Simulation summary

At the DFT-HSE06 level, a dangling bond on twofold Si-coordinated N with H added near the Si$_{3}$N$_{4}$/Si(001) interface (4.1 Å into the amorphous Si3N4 from interface 2) (remark: one site in one model; a lower structure may be missing; not checked against measurements) shows a binding energy (positive if bound) relative to interstitial H 4.3 Å into the amorphous Si3N4 (Fermi level at the VBM of Si) of 1.56 eV, a binding energy (positive if bound) relative to interstitial H 4.3 Å into the amorphous Si3N4 (Fermi level at mid-gap of Si) of 1.56 eV and a binding energy (positive if bound) relative to interstitial H 4.3 Å into the amorphous Si3N4 (Fermi level at the CBM of Si) of 1.39 eV.